Simulation summary

Within r2SCAN, monoclinic AgRhF$_5$ in C2/c is found to have a relative change in magnetic moment per unit volumetric strain, (dM/M)/(dV/V) of 0.19 and a bulk modulus of 32.5 GPa. Within r2SCAN, rhombohedral YPtAuZn in R3m is found to have an intraband plasma frequency of 5.85 eV, an rms band velocity at the Fermi level of 7.42 ×10⁵ m/s, a resistivity–mean free path product (ρλ) of 11.6 ×10⁻¹⁶ Ω m², a lowest plasma frequency ω$_p$ of 4.15 eV, a largest intraband plasma frequency of 6.53 eV and a ρλ along the most favorable axis of 9.70 ×10⁻¹⁶ Ω m².